First-principles data

Q: What does HSE06 give for ordered PbGe0.25Sn0.75 (Cm, monoclinic) (remark: without LO-TO splitting)?
A: The highest Γ-point phonon frequency is 189 cm^-1.

Task: estimate the PBEsol result for RuN2 (Pnnm) (remark: without LO-TO splitting).
Answer: highest Γ-point phonon frequency 1011 cm^-1

Task: estimate the PBEsol result for Zn4Te3O (P-43m, cubic) (remark: without LO-TO splitting).
Answer: highest Γ-point phonon frequency 340 cm^-1

Task: estimate the PBEsol result for Ba2Ca2P2O (I4/mmm, tetragonal) (remark: without LO-TO splitting).
Answer: highest Γ-point phonon frequency 365 cm^-1

Task: estimate the rVV10 result for AuIn2SbTe2 (I-4m2, tetragonal) (remark: without LO-TO splitting).
Answer: highest Γ-point phonon frequency 165 cm^-1

Q: What does HSE06 give for half-Heusler MgPtSb (F-43m, cubic) ((110) plane strained biaxially by +1%, remaining dimensions unchanged) (remark: without LO-TO splitting)?
A: The highest Γ-point phonon frequency is 233 cm^-1.

Task: estimate the MACE-MPA-0 (machine-learned potential) result for tetrataenite (NiFe) (+1.2% [001]/[100] shear strain) (remark: without LO-TO splitting).
Answer: highest Γ-point phonon frequency 251 cm^-1

Task: estimate the PBEsol result for NiCu4Al5 (P4/mmm, tetragonal) (remark: without LO-TO splitting).
Answer: highest Γ-point phonon frequency 370 cm^-1